Computed values

- BaMgO2 (Cmcm), Nd on Ba's site: r2SCAN with HSE06 band edges (remark: further charges may be stable) unpaired electrons outside 4f shells (charge +1) 0.00, unpaired electrons outside 4f shells (charge 0) 1
- Na<sub>2</sub>KP<sub>3</sub>O<sub>9</sub> (P-1), point defect Tb<sub>Na</sub>, Wyck. 2i, x/a = 0.23, y/b = 0.93, z/c = 0.83: r2SCAN with HSE06 band edges (remark: further charges may be stable) unpaired electrons outside 4f shells (charge +2) 0.00, unpaired electrons outside 4f shells (charge +1) 1
- Ag2O3 (Fdd2), thulium dopant on a silver site: r2SCAN with HSE06 band edges unpaired electrons outside 4f shells (charge +2) 0.00, unpaired electrons outside 4f shells (charge +1) 1, unpaired electrons outside 4f shells (charge 0) 0.00
- yttrium orthoscandate (Ibca), point defect Pm<sub>Y</sub>, crystallographic site 8e, x/a = 0, y/b = 0.25, z/c = 0.04: r2SCAN with HSE06 band edges (remark: further charges may be stable) unpaired electrons outside 4f shells (charge 0) 0.00, unpaired electrons outside 4f shells (charge -1) 1, unpaired electrons outside 4f shells (charge -2) 0.00
- CdCuAgSiTe<sub>4</sub> (I-4), point defect Pm<sub>Cd</sub>: r2SCAN+rVV10 with HSE06 band edges unpaired electrons outside 4f shells (charge +1) 0.00, unpaired electrons outside 4f shells (charge 0) 1
- monoclinic RbTaO3 (C2/m), Pm on Rb's site, site 4i at 0.34 0 0.26: r2SCAN with HSE06 band edges (remark: further charges may be stable) unpaired electrons outside 4f shells (charge +2) 0.00, unpaired electrons outside 4f shells (charge +1) 1
- Ba5Bi2O10 (Cc), Gd on Bi's site, site 4a at 0.02 0.35 0.7: r2SCAN with HSE06 band edges unpaired electrons outside 4f shells (charge -1) 1, unpaired electrons outside 4f shells (charge -2) 0.00
- Lu<sub>2</sub>CaO<sub>4</sub> (Pnma), point defect Pm<sub>Ca</sub>: r2SCAN with HSE06 band edges unpaired electrons outside 4f shells (charge +1) 0.00, unpaired electrons outside 4f shells (charge 0) 1, unpaired electrons outside 4f shells (charge -1) 0.00
- NaBr·2H2O (P21/c), Gd on Na's site: r2SCAN+rVV10 with HSE06 band edges (remark: further charges may be stable) unpaired electrons outside 4f shells (charge +2) 0.00, unpaired electrons outside 4f shells (charge +1) 1, unpaired electrons outside 4f shells (charge 0) 0.00
- Ho2Si4CN6 (P21/c), Ho vacancy, site 4e at 0.17 0.07 0.91: r2SCAN with HSE06 band edges unpaired electrons outside 4f shells (charge -2) 1, unpaired electrons outside 4f shells (charge -3) 0.00
- K<sub>3</sub>ErSi<sub>3</sub>O<sub>10</sub>H<sub>2</sub> (Pnma), point defect Zr<sub>Er</sub>: r2SCAN with HSE06 band edges (remark: further charges may be stable) unpaired electrons outside 4f shells (charge +1) 0.00, unpaired electrons outside 4f shells (charge 0) 1
- LiNbO3-type MgTiO3 (R3c), Gd on Mg's site: r2SCAN with HSE06 band edges (remark: further charges may be stable) unpaired electrons outside 4f shells (charge +1) 0.00, unpaired electrons outside 4f shells (charge 0) 1